First-principles data

1. Hf0.5Zr0.5O2:Sr (Pca2₁, 3.12% cation-site substitution, 1.56% of O sites vacant for charge balance), (001) layer strained biaxially by +2%, random alloy modelled by a single Zr16Hf15SrO63 SQS, no domain walls, long axis as 1 and polarization direction as 3, fluorite taken as the nonpolar reference: GGA-PBEsol (remark: not checked against measurements) d33,f (clamped film, out-of-plane) -6.16 pm/V